Simulation summary

According to HSE, a Si vacancy near the SiO₂/relaxed Si₀.₂₅Ge₀.₇₅(001) interface (d_int = 8.0 Å in Si₀.₂₅Ge₀.₇₅ (interface #1), 1NN shell: 3 Ge, 1 Si) (remark: one site in one model; includes a wider rearrangement of the stack; not converged with the cell's size; this method missed its lab check) has a vertical level above valence band of Si0.25Ge0.75 (charge 0 to -1) of 0.31 eV, a relaxation energy after the vertical transition (charge 0 to -1) of 0.13 eV, a vertical level above valence band of Si0.25Ge0.75 (charge -1 to 0) of -0.03 eV, a relaxation energy after the vertical transition (charge -1 to 0) of 0.21 eV and a mass-weighted displacement ΔQ between the charge states (0/-1) of 7.6 amu^½ Å.